Computed values

compound	functional	remark	bond dissociation energy at 0 K [eV]
gas-phase dissociation Pt(MeCp) → Pt + MeCp	PBE0-D3(BJ)//ωB97X-D3(BJ)	not checked against measurements; a ground state's spin is unsure	2.62